First-principles data

ZrNiCu4 [F-43m] was studied in r2SCAN meta-GGA, where its interband contribution to ε2 at 0.5 eV equals 104, its interband contribution to ε2 at 0.75 eV equals 68, its interband contribution to ε2 at 1 eV equals 41, its interband contribution to ε2 at 1.25 eV equals 13, its interband contribution to ε2 at 1.5 eV equals 20 and its interband contribution to ε2 at 2 eV equals 28.

Within r2SCAN meta-GGA, SrPtSnGe2 [I4mm] is found to have an interband contribution to ε2 at 0.5 eV of 56, an interband contribution to ε2 at 0.75 eV of 26, an interband contribution to ε2 at 1 eV of 20, an interband contribution to ε2 at 1.25 eV of 24, an interband contribution to ε2 at 1.5 eV of 16 and an interband contribution to ε2 at 2 eV of 15.